Simulation summary

| Formula | Symmetry | Case | Theory | Remark | Result | expt. |
|---|---|---|---|---|---|---|
| silver aluminum diselenide | P-4m2 | Sn dopant on an Al site (Sn_Al), 1-in-8 replacement | DD-r2SCANH | doubtful | calculated widest gap near the Fermi level 0.764 eV | undoped AgAlSe2 (chalcopyrite, I-42d): band gap 2.55 eV |
| Hf3SnSe6Te2 | Cm | - | rev-vdW-DF2 | doubtful: it includes the strain energy of another functional's geometry | energy of formation -0.99 eV per atom | - |